Computed values

formula; symmetry; case; functional; result
MgNi₂In; P4/mmm, tetragonal; -; HSE06; "electronic DOS in a window of about ±0.2 eV centered on the Fermi energy 0.342 states/eV per atom; ⟨vF⟩ 7.874 10⁵ m/s; Voigt–Reuss–Hill shear modulus 42.16 GPa; Hill Young's modulus EH 112.7 GPa; c11 198.2 GPa; c12 40.48 GPa"
Ta₃Nb₄; I4/mmm, tetragonal; (110)-plane biaxial strain: +1.5%, cell clamped out of plane; optB86b-vdW; electronic DOS in a window of about ±0.2 eV centered on the Fermi energy 1.569 states/eV per atom
Hf₂Rh; I4/mcm, tetragonal; -; rev-vdW-DF2; electronic DOS in a window of about ±0.2 eV centered on the Fermi energy 1.164 states/eV per atom
Heusler YPd₂In; -; -; r2SCAN; "electronic DOS in a window of about ±0.2 eV centered on the Fermi energy 0.476 states/eV per atom; ⟨vF⟩ 7.237 10⁵ m/s; orientationally averaged unscreened plasma frequency 5.880 eV; ρ0λ averaged over transport directions 10.64 10⁻¹⁶ Ω m²"